Calculated properties

- gas-phase ligand-exchange reaction RhH2Cl + SiH4 → RhH3 + SiH3Cl: ωB97M-V//ωB97X-D3(BJ) (remark: not checked against measurements) reaction enthalpy at 298 K -49.7 kJ/mol, Gibbs energy of reaction at 100 °C and 1 bar -49.6 kJ/mol, Gibbs energy of reaction at 200 °C and 1 bar -49.6 kJ/mol, Gibbs energy of reaction at 300 °C and 1 bar -49.6 kJ/mol, Gibbs energy of reaction at 400 °C and 1 bar -49.5 kJ/mol
- gas-phase formation of SiHF3 and CH4 from SiHF2CH3 and HF by protonolysis: ωB97M-V//ωB97X-D3(BJ) reaction enthalpy at 298 K -143.8 kJ/mol, Gibbs energy of reaction at 100 °C and 1 bar -138.1 kJ/mol, Gibbs energy of reaction at 200 °C and 1 bar -136.3 kJ/mol, Gibbs energy of reaction at 300 °C and 1 bar -134.2 kJ/mol, Gibbs energy of reaction at 400 °C and 1 bar -131.9 kJ/mol
- gas-phase formation of W(OH)3Cl2 and HCl from W(OH)2Cl3 and H2O by protonolysis: PBE0-D3(BJ)//ωB97X-D3(BJ) (remark: the same calculation in ωB97M-V missed its lab check on transition metals' reaction enthalpies; strong spin-orbit coupling is left out) reaction enthalpy at 298 K 10.7 kJ/mol
- gas-phase ligand-exchange reaction RuHCl(CO)3 + BH3 → RuH2(CO)3 + BH2Cl: PW6B95-D3(BJ)//ωB97X-D3(BJ) (remark: not checked against measurements) reaction enthalpy at 298 K -7.5 kJ/mol
- gas-phase ligand-exchange reaction Ga(CH3)2F + Al(CH3)3 → Ga(CH3)3 + Al(CH3)2F: CCSD(T)//ωB97X-D3(BJ) (remark: not checked against measurements) reaction enthalpy at 298 K -77.9 kJ/mol
- gas-phase formation of GeBrCl3 and HCl from GeCl4 and HBr by protonolysis: PW6B95-D3(BJ)//ωB97X-D3(BJ) reaction enthalpy at 298 K -7.5 kJ/mol
- the gas-phase protolysis GaF3 + CH3CH(CH3)OH → Ga(CH3CH(CH3)O)F2 + HF: r2SCAN-D4//ωB97X-D3(BJ) reaction enthalpy at 298 K 10.8 kJ/mol
- gas-phase reaction of Mo(CH2CHCHCH2)2 with NH3 giving the oxidative-addition product MoH(CH2CHCHCH2)2(NH2): PW6B95-D3(BJ)//ωB97X-D3(BJ) (remark: the same calculation in ωB97M-V missed its lab check on transition metals' reaction enthalpies) reaction enthalpy at 298 K -96.5 kJ/mol
- the gas-phase protolysis Ir(NH2)F5 + NH3 → Ir(NH2)2F4 + HF: PW6B95-D3(BJ)//ωB97X-D3(BJ) (remark: the same calculation in ωB97M-V missed its lab check on transition metals' reaction enthalpies; strong spin-orbit coupling is left out) reaction enthalpy at 298 K -76.4 kJ/mol
- gas-phase reaction Hf(MeCp)2(CH3)2 + Si(OH)2(OSiH3)2 → Hf(OSi(OH)(OSiH3)2)(MeCp)2(CH3) + CH4, second reactant: a molecular model of a geminal silanol; surface modeled: silica: r2SCAN-D4//ωB97X-D3(BJ) (remark: not checked against measurements) reaction enthalpy at 298 K -214.4 kJ/mol
- the gas-phase protolysis Ti(NH2)2Cl2 + NH3 → Ti(NH2)3Cl + HCl: r2SCAN-D4//ωB97X-D3(BJ) (remark: the same calculation in ωB97M-V missed its lab check on transition metals' reaction enthalpies) reaction enthalpy at 298 K 83.4 kJ/mol
- the gas-phase abstraction Rh(EtCp)(CO)2 + CH3 → Rh(cyclo[C(CHCH3)CHCHCHCH])(CO)2 + CH4: r2SCAN-D4//ωB97X-D3(BJ) (remark: the same calculation in ωB97M-V missed its lab check on transition metals' reaction enthalpies) reaction enthalpy at 298 K -78.2 kJ/mol
- gas-phase ligand-exchange reaction TaH2I3 + BH3 → TaH3I2 + BH2I: r2SCAN-D4//ωB97X-D3(BJ) (remark: not checked against measurements) reaction enthalpy at 298 K 83.0 kJ/mol
- gas-phase formation of AlCl3 and CH4 from Al(CH3)Cl2 and HCl by protonolysis: r2SCAN-D4//ωB97X-D3(BJ) reaction enthalpy at 298 K -143.1 kJ/mol
- the gas-phase ligand exchange SiH2I2 + BCl3 → SiHClI2 + BHCl2: PW6B95-D3(BJ)//ωB97X-D3(BJ) (remark: not checked against measurements) reaction enthalpy at 298 K -15.5 kJ/mol
- the gas-phase protolysis Sn(CH3)4 + HCl → Sn(CH3)3Cl + CH4: ωB97M-V//ωB97X-D3(BJ) reaction enthalpy at 298 K -129.8 kJ/mol, Gibbs energy of reaction at 100 °C and 1 bar -131.0 kJ/mol, Gibbs energy of reaction at 200 °C and 1 bar -131.1 kJ/mol, Gibbs energy of reaction at 300 °C and 1 bar -130.9 kJ/mol, Gibbs energy of reaction at 400 °C and 1 bar -130.6 kJ/mol